1. BaSr2Ga2Si2, (010) film, about 12 Å thick (on the ordered crystal's own axes), with Na for the outermost Ba: DFT (PBEsol) mean distance to the nearest neighbour 2.807 Å, height between the outermost atoms 9.792 Å, distance from a replaced site to the nearest atom of the rest of the film 3.106 Å
2. InAsS2Se2 (C2, monoclinic): DFT (PBEsol) mean electron mass 0.61 electron masses
3. AgSnMnTe3 (P2_1/m, monoclinic): r2SCAN meta-GGA density of states within about 0.4 eV of the Fermi level 0.315 states/eV per atom, spin polarisation near the Fermi level 66.05 %, largest spin moment on one atom 4.021 μB
4. SrAsH(110) surface (P2_1/m, monoclinic), d_slab = 15.8 Å: r2SCAN meta-GGA calculated band gap 1.08 eV
5. Zr4N3 (I4/mmm, tetragonal), neutral O interstitial (O(i)), 35-atom supercell, N-rich conditions: r2SCAN meta-GGA defect formation energy -5.34 eV
6. IrZn8 (I4/mmm), (100) surface, 8.1 Å film: r2SCAN meta-GGA density of states within about 0.2 eV of the Fermi level 0.302 states/eV per atom
7. Hf2ZrS4Se2, Nb incorporated on the Zr sublattice (NbZr) in a sheet, substituted fraction x = 1/4: r2SCAN meta-GGA ionization potential 5.67 eV
8. CsCo2S2(100) surface (I4/mmm, tetragonal), d_slab = 7.4 Å: DFT (PBEsol) surface energy 0.56 J/m²
9. NiHfAs2 (P4/nmm, tetragonal): DFT (PBEsol) density of states within about 0.2 eV of the Fermi level 0.517 states/eV per atom
10. W2Mo, thin (101)-oriented layer, ~12 Å thick ({310} of the parent cubic lattice), outermost W replaced by V: optB86b-vdW density of states within about 0.2 eV of the Fermi level 0.743 states/eV per atom
11. NaHCN2 (Pbcm, orthorhombic), Ga incorporated on the C sublattice (GaC), substituted fraction x = 1/8: DFT-LDA net spin moment of the cell 1 μB
12. MgAgCl3 (P2_1/m, monoclinic), neutral Ag vacancy (VAg), supercell of 40 atoms: HSE06 hybrid DFT calculated widest gap near the Fermi level 4.081 eV, calculated gap between filled and empty levels 0.100 eV, largest spin moment on one atom 0.103 μB
13. SrIr2In2 (P4/nmm, tetragonal), neutral Ir vacancy (VIr) (4-fold site), pure-element reservoirs, 30-atom supercell: r2SCAN+D3(BJ)-ATM defect formation energy -0.04 eV
14. Hf2NiAl3 (P6_3/mmc, hexagonal), Zr incorporated on the Hf sublattice (ZrHf), substituted fraction x = 1/12: DFT (PBEsol) density of states within about 0.4 eV of the Fermi level 0.835 states/eV per atom
15. VMo2TaS8 (P-6m2, hexagonal): rVV10 lattice constant a 3.255 Å, lattice constant c 24.54 Å
16. Mg2CdHgTe4 (I-4, tetragonal), I incorporated on the Te sublattice (ITe), substituted fraction x = 1/16: HSE06 hybrid DFT calculated widest gap near the Fermi level 1.894 eV, calculated gap between filled and empty levels 0.000 eV
17. Ti5Ta2Pd (Fmm2, orthorhombic): r2SCAN meta-GGA lattice constant a 6.446 Å, lattice constant b 9.062 Å, lattice constant c 9.198 Å
18. TaWS4 (R3m, rhombohedral), As incorporated on the S sublattice (AsS) (site 4 of 4), substituted fraction x = 1/16: rev-vdW-DF2 (remark: doubtful: it includes the strain energy of another functional's geometry) substitution energy 2.55 eV
19. TaCoRu (Imma): vdW-DF-C09 density of states within about 0.4 eV of the Fermi level 1.302 states/eV per atom
20. CdHg3Te4 (Amm2), In substituting for Hg (site 1 of 2), 1 in 12: r2SCAN+D3(BJ)-ATM+SOC (remark: doubtful: it includes the strain energy of another functional's geometry) substitution energy 0.11 eV
21. Ti3Ir3Si2Ge (P-6, hexagonal): r2SCAN meta-GGA (remark: doubtful: the cell and its end members may not have kept one structure) energy of mixing from TiIrGe and TiIrSi in the P-62m structure -14.05 meV/atom
22. Mg4FeRh5(101) surface (P4/mmm, tetragonal), d_slab = 12.0 Å: HSE06 hybrid DFT calculated band gap 0.00 eV
23. FePt2Ni8, (100) film, about 12 Å thick (on the ordered crystal's own axes), with Co for the outermost Pt: r2SCAN meta-GGA density of states within about 0.2 eV of the Fermi level 0.913 states/eV per atom, spin polarisation near the Fermi level -63.86 %, largest spin moment on one atom 3.093 μB
24. CaAuSb(10-10) surface (P6_3mc, hexagonal), d_slab = 16.1 Å: r2SCAN meta-GGA surface energy 0.85 J/m²
25. Ca2AlSi, thin (010)-oriented layer, approximately 11 Å thick, indexed in the ordered unit cell, with Sr on the outermost Ca sites: r2SCAN meta-GGA work function 3.12 eV
26. CsAlTe2 (I4/mcm), (100) surface, 9.0 Å film: r2SCAN meta-GGA ionization potential 5.49 eV
27. ScCuSe2, (110) film, about 11 Å thick (on the ordered crystal's own axes): DFT (PBEsol) electron affinity 4.26 eV
28. α-Sn(311) surface (Fd-3m, cubic), H-capped slab of thickness 7.9 Å: SCAN+rVV10 calculated smallest direct gap 0.938 eV [expt.: bulk Sn (α, Fd-3m): band gap 0.0 eV (0 K)]
29. Li4Ba4Bi3Sb (I4mm, tetragonal): HSE06 hybrid DFT volume 32.1 Å³ per atom
30. WSTe, neutral S vacancy in a sheet, 36-atom cell: HISS ionization potential 5.42 eV
31. ilmenite-type ZnSnO3 (R-3, rhombohedral), Cd incorporated on the Sn sublattice (CdSn), substituted fraction x = 1/8: SOGGA11 (remark: doubtful: it includes the strain energy of another functional's geometry) substitution energy 5.43 eV
32. Ca2Rh4InSb3 (C222): AM05 density of states within about 0.4 eV of the Fermi level 0.595 states/eV per atom